Calculated properties

r²SCAN gives an O atom (neighbours Ga at 1.82 Å (which has 4 O), Ga at 1.89 Å (4 O), In at 2.24 Å (6 O); 1.53 Å from the defect) at an O vacancy (charge +2; the missing O was bonded to 2 Ga and 1 Zn; nearest metals Ga at 1.9 Å, Ga at 2.0 Å, Zn at 2.7 Å, Zn at 2.8 Å and Zn at 3.2 Å) in InGaZnO$_4$ quenched into the amorphous state at 3 K ps⁻¹ (remark: such values missed their lab check; a learned potential made the glass) a NQCC C_Q for ¹⁷O of 3.57 MHz and an EFG asymmetry parameter η of 0.37.